Calculated properties

gaseous SiFClBr, name: bromochlorofluorosilyl radical | ωB97M-V//ωB97X-D3(BJ) | adiabatic ionization energy: 7.93 eV
gaseous PtF, name: platinum monofluoride | B2GP-PLYP-D3(BJ)//ωB97X-D3(BJ) (remark: not checked against measurements; includes a large, rough spin-orbit shift; a ground state's spin is unsure) | adiabatic ionization energy: 9.95 eV
gaseous n-C6H14, name: hexane | r2SCAN-D4//ωB97X-D3(BJ) | adiabatic ionization energy: 9.35 eV
gaseous CH3CCl2 | ωB97M-V//ωB97X-D3(BJ) (remark: not checked against measurements) | adiabatic ionization energy: 7.56 eV
gaseous AsH, name: arsenic monohydride | PBE0-D3(BJ)//ωB97X-D3(BJ) | adiabatic ionization energy: 9.63 eV
gaseous CrO2Me2, name: dimethyldioxochromium | ωB97M-V//ωB97X-D3(BJ) (remark: not checked against measurements; unsure, as CCSD(T) disagrees; the double hybrid and the other functionals disagree) | adiabatic ionization energy (the cation is rearranged): 8.04 eV | anion vertical detachment energy: 3.16 eV
gaseous AsH(SMe), name: hydrido(methanethiolato)arsenic | ωB97M-V//ωB97X-D3(BJ) (remark: not checked against measurements) | adiabatic ionization energy: 7.58 eV
gaseous CFCl2, name: dichlorofluoromethyl radical | ωB97M-V//ωB97X-D3(BJ) | adiabatic ionization energy: 8.09 eV | adiabatic electron affinity: 2.07 eV